## Al2NP in Pmc21, (110) surface, 15.1 Å film
HSE06 hybrid DFT results
calculated band gap: 2.21 eV

## Cd2Hg4STe5 in P3m1, point defect S_{Te}⁰ (site 5 of 5), 36-atom supercell, elemental reference states
HSE06 hybrid DFT results
remark: doubtful: it includes the strain energy of another functional's geometry
defect formation energy: 0.30 eV

## Mn2SiW in P4/mmm, point defect Ga_{Si}, sublattice concentration 1/8
r2SCAN+rVV10 results
calculated gap between filled and empty levels: 0.000 eV

## AlLaPd4 in Cmmm, point defect Ba_{La}, sublattice concentration 1/6
r2SCAN meta-GGA results
lattice constant a: 5.690 Å
lattice constant b: 8.757 Å
lattice constant c: 4.415 Å
mean distance from the doped site to its 18 nearest neighbours: 3.396 Å
change in volume per atom: 0.903 %